Calculated properties

compound; symmetry; system; method; result
Ga2AlPAs2; Pm; +1% biaxial strain in the (001) plane; DFT-PBEsol; "cell parameter a 6.918 Å; unit-cell edge length b 3.999 Å; lattice parameter c 9.643 Å; crystal density 4.322 g/cm³; avg. NN distance rNN 2.415 Å; shortest bond length from Al to its first coordination sphere 2.417 Å"
LaInSb; I41md; at 1 GPa; DFT-r2SCAN; atomic volume 30.6 A^3/atom